We ran r2SCAN+rVV10 on the (001) facet of zinc tin selenide (Zn2SnSe4) (space group I-42m) (terminated by a half-occupied layer of Sn over 2 Se, from the bulk band edges) and found that its electron affinity is 3.98 eV.
We ran DFT-HSE06 on the (001) facet of calcium iron oxide (Ca2Fe7O11) (space group C2/m) (terminated by O over Fe, from the bulk band edges) and found that its electron affinity is 4.46 eV.
We ran DFT-HSE06 on the (210) facet of Mg3NF3 (space group Pm-3m) (terminated by MgF2 over Mg2NF, from the bulk band edges) and found that its electron affinity is 1.23 eV.
When the (101) surface of MgB12C2 (space group Imma) (ending in MgC2 over 4 B, from the bulk band edges) is calculated with DFT-HSE06, the electron affinity is 1.38 eV.
When the (11-20) facet of gallium telluride (Ga7Te10) (space group R32) (terminated by 2 Te over 2 Ga and Te, from the bulk band edges) is calculated with r2SCAN+rVV10, the electron affinity is 4.23 eV.
We ran DFT-HSE06 on the (110) surface of SrRuO3 (space group Cm) (ending in Sr over O and 2 O, from the bulk band edges) and found that its electron affinity is 3.64 eV.
When the (102) facet of AlAg2BSe4 (space group I-4) (terminated by 2 Se over Ag2AlBSe, from the bulk band edges) is calculated with DFT-HSE06, the electron affinity is 3.84 eV.
When the (010) facet of calcium zinc oxide (CaZnO2) (space group Pna2_1) (terminated by O over CaZn, O and CaZnO, from the bulk band edges) is calculated with DFT-r2SCAN, the electron affinity is 2.19 eV.
We ran DFT-r2SCAN on the (101) facet of niobium mononitride (NbN) (space group I4_1md) (terminated by N over Nb, from the bulk band edges) and found that its electron affinity is 4.11 eV.
We ran DFT-HSE06 on the (111) surface of TaWO4 (space group Cmmm) (ending in 2 O over TaW, from the bulk band edges) and found that its electron affinity is 3.68 eV.
When the (100) facet of MgGe2O5 (space group C2/c) (terminated by O over O and MgGe2O, from the bulk band edges) is calculated with DFT-r2SCAN, the electron affinity is 4.24 eV.
We ran r2SCAN+U on the (010) facet of aluminum molybdenum oxide (AlMoO4) (space group Cmmm) (terminated by O over AlMoO2, from the bulk band edges) and found that its electron affinity is 5.16 eV.
When the (010) facet of C12H8Br2FeN4 (space group Pnnm) (terminated by N over H, from the bulk band edges) is calculated with r2SCAN+rVV10, the electron affinity is 4.37 eV.
When the (001) facet of ordered Mg0.25Zn0.75S (space group Pm) (terminated by ZnS over ZnS and ZnS, from the bulk band edges) is calculated with DFT-r2SCAN, the electron affinity is 3.66 eV.
We ran DFT-HSE06 on the (001) facet of anticotunnite lithia (terminated by Li over O, from the bulk band edges) and found that its electron affinity is -2.94 eV.
When the (001) surface of BaBiO(BO3) (space group Pnma) (ending in Ba over 2 O, from the bulk band edges) is calculated with DFT-r2SCAN, the electron affinity is 0.79 eV.
When the (011) facet of cesium lutetium cadmium telluride (CsLuCdTe3) (space group Cmcm) (terminated by Cd over Te, from the bulk band edges) is calculated with DFT-HSE06, the electron affinity is 2.73 eV.
When the (0001) facet of ZnB9N (space group R-3m) (terminated by Zn over 3 B, from the bulk band edges) is calculated with DFT-HSE06, the electron affinity is 3.92 eV.
When the (110) facet of GaCuTeS (space group I2_12_12_1) (terminated by CuGaS2 over CuGaTe2, from the bulk band edges) is calculated with DFT-r2SCAN, the electron affinity is 4.37 eV.
When the (110) surface of Sr4SnSe5 (space group I4) (ending in half a plane of SnSe over SrSe, from the bulk band edges) is calculated with r2SCAN+rVV10, the electron affinity is 2.64 eV.
When the (010) facet of strontium niobium nitride (Sr2NbN3) (space group C2/c) (terminated by 2 Sr over 2 N, from the bulk band edges) is calculated with DFT-r2SCAN, the electron affinity is -0.18 eV.
We ran DFT-r2SCAN on the (10-11) facet of strontium ruthenium oxide (Sr4RuO6) (space group R-3c) (terminated by Sr over O, from the bulk band edges) and found that its electron affinity is 2.18 eV.
When the (102) surface of BaMgBiF (space group P4/nmm) (ending in MgF over Bi, from the bulk band edges) is calculated with DFT-HSE06, the electron affinity is 2.31 eV.
We ran DFT-r2SCAN on the (100) surface of ThPtSn (space group F-43m) (ending in Pt over ThSn, from the bulk band edges) and found that its electron affinity is 3.75 eV.